{"formula": "MnAl", "sg": "P4/mmm", "case": "(101) surface, 10.7 Å film", "xc": "HISS", "D(E) averaged from about 0.2 eV below to about 0.2 eV above E_F [states/eV per atom]": 0.278, "spin polarization near E_F [%]": -27.28, "largest local spin magnetic moment μ_spin [Bohr magnetons]": 4.071}
{"formula": "LiSnBr3", "case": "neutral Li vacancy in a sheet, 20-atom cell", "xc": "TASK", "remark": "doubtful", "ionization energy [eV]": 6.04}